Relaxed structures from a DFT study of an O vacancy near the interface of orthorhombic Hf0.5Zr0.5O2(100) on amorphous Al2O3

They can include metastable forms and reference structures, such as a clean host or a free molecule. Learned potentials proposed many of the starting structures, and made any amorphous part.

A periodic cell (Al108Hf50O361Zr50), relaxed in HSE06:
569
Lattice="11.3553 11.343 0 -11.2586 11.343 0 0 0 24.4208" pbc="T T T"
O -7.685 8.177 0.122
O 3.621 8.175 0.116
O -3.764 8.672 0.104
O 7.548 8.665 0.095
O -6.822 10.781 0.097
O 4.485 10.777 0.093
O -5.051 12.943 0.098
O 6.257 12.942 0.098
O -4.145 15.311 0.059
O 7.162 15.309 0.06
O 1.385 3.394 0.169
O -2.674 6.104 0.172
O 1.436 14.737 0.171
O -6.555 15.837 0.229
O 4.753 15.838 0.232
O -2.624 17.445 0.174
O -1.23 10.073 0.391
O 10.077 10.073 0.387
O -0.168 6.458 0.516
O -9.497 10.993 0.52
O 1.809 10.991 0.518
O -2.289 13.526 0.481
O 9.022 13.528 0.486
O -0.119 17.806 0.519
Zr -4.895 11.116 0.947
Zr 6.411 11.115 0.945
Zr 4.149 6.384 1.053
Zr -9.345 12.984 1.134
Zr 1.962 12.983 1.134
Zr 4.197 17.728 1.057
Zr -2.436 4.25 1.15
Zr -0.203 8.312 1.228
Zr -2.388 15.591 1.152
Zr -0.155 19.66 1.236
Hf 1.08 5.066 1.418
Hf 1.128 16.41 1.418
Hf -3.749 7.213 1.505
Hf -8.059 9.735 1.463
Hf 3.248 9.733 1.46
Hf -1.389 11.962 1.55
Hf 9.917 11.961 1.549
Hf -5.718 14.389 1.466
Hf 5.59 14.389 1.466
Hf -3.701 18.555 1.502
O -7.48 13.175 1.805
O 3.828 13.173 1.805
O -3.151 10.963 1.962
O 8.155 10.961 1.959
O -0.657 4.052 2.078
O 1.537 8.614 2.073
O -0.608 15.396 2.079
O 1.587 19.96 2.079
O -5.378 6.19 2.239
O 5.929 6.189 2.236
O -1.855 7.928 2.42
O -1.809 19.27 2.42
O 0.415 1.147 2.487
O 2.799 5.65 2.52
O -6.22 10.223 2.466
O 5.086 10.223 2.462
O 0.465 12.491 2.488
O 2.846 16.994 2.523
O -3.952 14.761 2.564
O 7.356 14.761 2.565
O -7.451 8.009 2.739
O 3.856 8.009 2.735
O -5.205 12.568 2.709
O 6.103 12.567 2.708
O 1.626 3.408 2.79
O -2.939 5.673 2.798
O 1.675 14.752 2.79
O -2.891 17.016 2.797
O -0.755 10.301 2.874
O -0.705 21.639 2.873
O 0.383 6.42 3.094
O -4.205 8.554 3.099
O 7.101 8.554 3.095
O -8.657 10.957 3.116
O 2.65 10.955 3.114
O 0.431 17.765 3.095
O -1.861 13.128 3.205
O 9.446 13.124 3.206
O -6.376 15.302 3.214
O 4.931 15.302 3.214
Zr -2.511 9.659 3.707
Zr 8.794 9.658 3.706
Zr -6.91 11.982 3.726
Zr 4.396 11.982 3.724
Zr -0.158 2.894 3.779
Zr 2.114 7.434 3.786
Zr -0.109 14.238 3.779
Zr 2.163 18.777 3.789
Zr -4.714 5.134 3.863
Zr -4.666 16.477 3.862
Hf 3.076 4.089 4.115
Hf -1.419 6.372 4.076
Hf -5.975 8.653 4.088
Hf 5.331 8.653 4.086
Hf -10.502 10.899 4.101
Hf 0.805 10.9 4.1
Hf -3.696 13.191 4.078
Hf 7.611 13.191 4.078
Hf 3.124 15.433 4.115
Hf -1.371 17.715 4.076
O -3.568 11.123 4.633
O 7.739 11.123 4.631
O -8.061 13.373 4.633
O 3.245 13.372 4.631
O -1.283 4.345 4.669
O -5.846 6.623 4.709
O 5.46 6.623 4.706
O 0.961 8.867 4.653
O -1.235 15.689 4.669
O 1.01 20.211 4.656
O 0.159 1.287 5.123
O 2.421 5.832 5.121
O -2.082 8.107 5.087
O -6.607 10.395 5.116
O 4.7 10.395 5.114
O 0.207 12.63 5.123
O 2.47 17.175 5.123
O -2.034 19.45 5.087
O -4.314 14.883 5.183
O 6.994 14.883 5.184
O 1.325 3.551 5.412
O -3.2 5.833 5.382
O -7.74 8.127 5.386
O 3.566 8.127 5.383
O -0.916 10.373 5.447
O -5.44 12.643 5.378
O 5.867 12.643 5.378
O 1.374 14.894 5.412
O -3.153 17.177 5.38
O -0.867 21.716 5.448
O -0.167 6.582 5.808
O -4.668 8.868 5.798
O 6.639 8.867 5.795
O -9.202 11.099 5.83
O 2.105 11.099 5.828
O -2.403 13.382 5.822
O 8.904 13.381 5.823
O -6.901 15.651 5.839
O 4.406 15.65 5.839
O -0.119 17.925 5.809
Zr -2.554 4.088 6.413
Zr 4.233 6.368 6.407
Zr -0.293 8.634 6.405
Zr -4.792 10.903 6.391
Zr 6.516 10.903 6.39
Zr -9.301 13.132 6.406
Zr 2.006 13.132 6.406
Zr -2.506 15.431 6.412
Zr 4.282 17.711 6.409
Zr -0.244 19.977 6.406
Hf 0.967 5.148 6.725
Hf -3.539 7.425 6.714
Hf -8.044 9.701 6.744
Hf 3.263 9.701 6.742
Hf -1.275 11.963 6.725
Hf 10.032 11.962 6.726
Hf -5.761 14.221 6.746
Hf 5.547 14.221 6.746
Hf 1.016 16.491 6.726
Hf -3.49 18.769 6.713
O -0.723 3.998 7.309
O -5.224 6.274 7.259
O 6.083 6.275 7.257
O 1.537 8.603 7.305
O -2.99 10.838 7.318
O 8.317 10.837 7.318
O -7.474 13.073 7.308
O 3.834 13.073 7.307
O -0.675 15.341 7.308
O 1.585 19.947 7.307
O 0.46 1.119 7.728
O 2.735 5.675 7.705
O 0.509 12.462 7.728
O 2.784 17.018 7.706
O -1.778 7.959 7.761
O -6.253 10.212 7.794
O 5.054 10.212 7.792
O -3.993 14.762 7.755
O 7.315 14.762 7.756
O -1.729 19.302 7.761
O -2.854 5.679 7.99
O -7.406 7.962 8.007
O 3.901 7.963 8.003
O -0.66 10.21 8.039
O -5.114 12.503 8.043
O 6.194 12.502 8.043
O -2.805 17.022 7.987
O -0.612 21.553 8.041
O 1.615 3.397 8.059
O 1.663 14.74 8.058
O 0.388 6.305 8.449
O 7.176 8.528 8.449
O -4.131 8.528 8.451
O -8.609 10.821 8.499
O 2.698 10.822 8.496
O -1.846 13.123 8.481
O 9.461 13.123 8.481
O -6.35 15.335 8.489
O 4.958 15.335 8.488
O 0.437 17.647 8.45
Zr -4.672 5.162 9.013
Zr 2.129 7.386 9.008
Zr 4.444 11.927 9.049
Zr -0.142 14.21 9.05
Zr -4.624 16.505 9.011
Zr 2.178 18.728 9.011
Zr -0.19 2.866 9.05
Zr -2.456 9.715 9.084
Zr 8.852 9.714 9.084
Zr -6.863 11.925 9.051
Hf -10.473 10.812 9.301
Hf 0.834 10.815 9.298
Hf 3.109 4.002 9.37
Hf -1.415 6.393 9.354
Hf -5.913 8.577 9.408
Hf 5.393 8.576 9.405
Hf -3.643 13.193 9.42
Hf 7.664 13.194 9.421
Hf 3.158 15.347 9.37
Hf -1.366 17.736 9.354
O -5.916 6.54 9.833
O 5.388 6.539 9.83
O 0.949 8.813 9.926
O -8.046 13.313 9.95
O 3.261 13.314 9.948
O 0.997 20.154 9.929
O -1.218 4.372 10.003
O -3.58 11.173 9.982
O 7.729 11.174 9.982
O -1.172 15.714 10.001
O 2.464 5.734 10.237
O 2.514 17.079 10.237
O 0.212 1.193 10.294
O 0.26 12.539 10.294
O -4.214 14.937 10.337
O 7.094 14.937 10.339
O -1.997 8.119 10.415
O -1.949 19.463 10.416
O -3.228 5.887 10.547
O -6.553 10.336 10.51
O 4.753 10.335 10.507
O -3.182 17.231 10.544
O -0.988 10.436 10.635
O 10.321 10.434 10.639
O 1.319 3.481 10.723
O -7.769 8.063 10.668
O 3.536 8.062 10.663
O -5.508 12.694 10.725
O 5.799 12.694 10.722
O 1.367 14.826 10.723
O -4.514 8.901 11.007
O 6.791 8.901 11.004
O -0.176 6.617 11.177
O -9.186 10.926 11.197
O 2.121 10.928 11.192
O -2.357 13.369 11.164
O 8.953 13.369 11.165
O -6.886 15.58 11.233
O 4.423 15.581 11.231
O -0.129 17.959 11.178
Zr -9.382 12.9 11.531
Zr 1.926 12.903 11.53
Zr 4.104 6.279 11.637
Zr -0.242 8.758 11.65
Zr 4.155 17.622 11.64
Zr -2.678 4.161 11.655
Zr -4.788 10.861 11.705
Zr 6.519 10.862 11.702
Zr -2.631 15.503 11.651
Zr -0.192 20.099 11.655
Hf 0.798 5.055 11.889
Hf 0.847 16.398 11.894
Hf -3.429 7.418 11.964
Hf -3.381 18.762 11.961
Hf -7.914 9.538 12.124
Hf 3.391 9.539 12.115
Hf -1.249 11.957 12.18
Hf 10.058 11.954 12.181
Hf -5.938 14.07 12.234
Hf 5.37 14.073 12.233
O -5.401 6.845 12.342
O 5.904 6.845 12.338
O -0.854 4.128 12.66
O 2.351 5.931 12.728
O -2.866 10.687 12.716
O 8.441 10.685 12.714
O -0.809 15.47 12.658
O 2.401 17.278 12.725
O 1.506 8.54 12.79
O -7.85 13.32 12.77
O 3.458 13.326 12.769
O 1.555 19.882 12.794
O 0.386 1.646 12.927
O 0.436 12.99 12.925
O -4.159 14.722 12.964
O 7.149 14.722 12.962
O -2.994 5.708 13.1
O -1.63 8.09 13.127
O -0.186 10.357 13.112
O -2.948 17.05 13.093
O -1.583 19.429 13.131
O -0.139 21.697 13.12
O -6.102 9.792 13.184
O 5.202 9.791 13.182
O -5.16 12.251 13.219
O 6.148 12.25 13.215
O -7.49 7.707 13.433
O 3.813 7.705 13.426
O -3.917 8.257 13.832
O 7.384 8.261 13.825
O -1.878 1.976 13.907
Al -0.34 2.984 13.948
O 1.364 3.877 13.916
Al -5.679 7.805 13.893
Al 5.623 7.81 13.884
O -8.438 10.436 13.912
O 2.869 10.443 13.9
O -1.827 13.317 13.907
Al -0.288 14.329 13.945
O 1.413 15.224 13.909
Al 2.107 7.165 14.046
Al -2.635 9.51 14.084
Al 8.673 9.507 14.081
O -6.858 15.139 14.146
O 4.455 15.147 14.142
Al 2.158 18.502 14.051
Al 2.879 2.897 14.198
Al 1.199 9.916 14.197
Al 2.931 14.252 14.195
Al 1.247 21.252 14.206
Al -3.337 14.068 14.361
Al 7.968 14.072 14.362
O 0.308 6.379 14.467
O 0.352 17.717 14.468
Al -3.628 5.744 14.749
Al -1.133 7.361 14.738
Al -3.589 17.079 14.734
Al -1.086 18.698 14.747
O -5.381 6.083 14.795
O 5.92 6.08 14.791
Al -4.864 11.669 14.848
Al 6.449 11.669 14.843
Al -7.099 9.941 15.022
Al 4.208 9.951 15.009
Al 4.462 5.176 15.2
Al 4.514 16.523 15.207
O 1.585 8.429 15.289
O -3.532 10.548 15.271
O 7.777 10.544 15.268
O 2.8 17.164 15.344
O 1.634 19.763 15.294
O -3.213 4.142 15.415
Al 0.959 4.972 15.402
O 2.75 5.823 15.352
O -1.272 9.058 15.4
O -3.157 15.485 15.411
Al 1.017 16.317 15.415
O -1.231 20.394 15.405
O -6.034 8.525 15.496
O 5.26 8.524 15.488
O -4.253 13.149 15.495
O 7.054 13.149 15.494
O -0.504 3.874 15.588
O 0.775 10.975 15.64
O -8.934 13.427 15.551
O 2.381 13.442 15.551
O -0.448 15.215 15.585
O -2.389 6.606 15.733
O -10.535 10.954 15.658
O -2.367 17.956 15.728
O -6.248 11.316 15.814
O 5.065 11.319 15.808
O -8.071 9.921 16.545
O 3.237 9.938 16.53
Al -9.605 12.229 16.519
Al 1.705 12.242 16.514
Al -0.293 9.965 16.59
Al -0.249 21.284 16.604
Al -1.938 3.989 16.658
Al -1.876 15.339 16.65
O 4.425 4.892 16.953
Al -5.188 8.146 17.003
Al 6.094 8.152 16.997
Al 2.208 8.642 16.95
Al -3.098 10.304 16.965
Al 8.21 10.3 16.962
O 4.483 16.239 16.958
Al 2.257 19.96 16.957
O 1.157 5.237 17.223
Al -3.924 13.338 17.189
Al 7.378 13.332 17.189
O 1.212 16.575 17.235
O -2.226 2.327 17.278
O -3.451 8.629 17.333
O 7.836 8.624 17.33
O -2.175 13.684 17.283
O -4.659 6.459 17.433
O -1.494 10.906 17.442
O 9.813 10.896 17.446
O -4.636 17.801 17.431
Al 2.907 5.666 17.482
Al -6.968 10.994 17.503
Al 4.338 11.004 17.496
Al 2.958 16.994 17.513
Al -2.751 6.88 17.676
Al -2.772 18.212 17.654
O 0.469 1.372 17.763
O 3.088 7.384 17.773
O 0.714 9.168 17.811
O -3.95 11.647 17.76
O 7.354 11.639 17.757
O 0.519 12.72 17.758
O 3.155 18.717 17.781
O 0.746 20.463 17.822
O -5.955 9.42 17.935
O 5.335 9.423 17.931
O -8.471 11.971 17.862
O 2.837 11.979 17.858
O -4.808 14.581 17.877
O 6.495 14.572 17.883
Al -5.349 16.199 17.916
Al 5.979 16.204 17.913
O -2.312 5.081 17.99
O -2.225 16.467 17.972
Al -1.147 12.547 18.204
Al 10.157 12.54 18.203
O -0.982 7.156 18.266
Al 0.204 5.853 18.597
Al 0.181 17.256 18.573
O -6.198 11.646 19.008
O 5.108 11.649 19.003
Al -9.616 12.419 19.183
Al 1.69 12.421 19.18
O 3.1 5.343 19.302
Al 0.043 8.339 19.311
O 3.187 16.681 19.32
Al 0.137 19.66 19.363
O 1.21 6.997 19.486
Al -4.367 11.456 19.473
Al 6.934 11.451 19.469
O 1.292 18.317 19.498
Al -6.303 9.221 19.621
Al 4.993 9.218 19.618
O -3.32 6.806 19.726
O -5.409 16.284 19.68
O 5.918 16.281 19.681
O -3.273 18.149 19.711
O -1.121 2.092 19.774
O 1.668 2.834 19.753
O -0.459 4.724 19.775
Al 3.051 7.242 19.765
O 3.218 9.195 19.846
O -1.07 13.442 19.773
O 1.724 14.173 19.758
O -0.405 16.068 19.776
Al 3.13 18.575 19.772
O -6.303 7.482 19.878
O 4.992 7.479 19.867
O -8.078 9.197 19.852
Al -2.268 5.135 19.961
O -10.771 11.168 19.99
O 0.527 11.179 19.99
O -2.503 11.512 20.043
O 8.804 11.503 20.04
Al -2.195 16.49 19.972
O -1.473 8.905 20.146
O -1.413 20.236 20.115
O -3.185 3.694 20.319
Al 3.042 3.879 20.25
Al 6.308 6.46 20.347
O -6.816 14.181 20.341
O 4.495 14.175 20.346
O -3.137 15.053 20.302
Al 3.095 15.218 20.256
Al 0.071 3.188 20.41
Al -4.991 6.457 20.351
O -4.897 10.027 20.367
O 6.401 10.022 20.362
Al -6.818 12.425 20.45
Al 4.486 12.421 20.448
O -4.458 12.986 20.359
O 6.849 12.975 20.365
Al 0.127 14.537 20.407
O -8.496 11.884 20.517
O 2.81 11.877 20.512
Al -4.985 14.73 20.486
Al 6.321 14.722 20.485
Al -2.668 13.322 20.636
Al 8.638 13.308 20.642
Al -1.068 10.596 20.669
Al 10.243 10.59 20.659
Al -9.242 10.236 20.759
Al 2.053 10.234 20.754
O 0.827 8.932 20.979
O 0.888 20.269 20.994
Al -2.337 19.037 21.139
Al -2.397 7.698 21.15
O -1.984 5.992 21.569
O -1.95 17.334 21.583
O 3.039 7.168 21.81
O 3.098 18.509 21.822
O 2.499 4.293 21.94
O 2.552 15.632 21.946
O -3.562 8.714 22.039
O 7.751 8.708 22.027
O -6.26 11.646 21.973
O 5.043 11.641 21.971
O 0.203 2.755 22.122
O -4.881 6.259 22.088
Al -4.989 10.301 22.118
Al 6.313 10.3 22.114
O 0.252 14.097 22.122
O -4.84 17.601 22.082
O -5.021 14.871 22.294
O 6.284 14.87 22.296
Al 0.27 8.113 22.417
O -8.519 10.092 22.428
O 2.785 10.089 22.422
O -1.018 10.562 22.421
O 10.292 10.556 22.412
O -2.527 13.415 22.404
O 8.779 13.404 22.409
Al 0.325 19.449 22.431
O 0.468 6.356 22.451
O 0.518 17.693 22.457
O -6.005 8.894 22.568
O 5.302 8.888 22.561
Al 2.126 5.902 22.651
Al 2.179 17.241 22.653
Al -7.706 8.55 22.814
Al 3.599 8.548 22.807
Al 1.778 2.977 22.919
O -1.441 7.983 22.904
Al 1.825 14.318 22.919
O -1.388 19.327 22.898
Al -4.708 7.782 23.118
Al 6.603 7.779 23.111
Al -7.621 11.484 23.112
Al 3.681 11.48 23.109
Al -1.246 5.999 23.297
Al -1.198 17.341 23.302
Al -1.129 2.468 23.424
Al -2.463 9.578 23.413
Al 8.845 9.575 23.406
O -3.886 10.865 23.406
O 7.419 10.859 23.4
O -8.537 12.943 23.393
O 2.768 12.94 23.393
Al -3.961 13.846 23.406
Al -1.079 13.812 23.421
Al 7.343 13.846 23.404
Al -5.2 16.33 23.414
Al 6.108 16.33 23.416
O -1.271 4.223 23.783
O 0.808 8.938 23.841
Al 0.237 10.676 23.828
O -1.218 15.566 23.788
O 0.86 20.282 23.848
Al 0.286 22.019 23.826
O -0.176 1.092 24.234
O -0.127 12.437 24.237
O -5.381 6.687 24.342
O 5.928 6.687 24.338
O 2.427 5.828 24.377
O 2.476 17.171 24.381
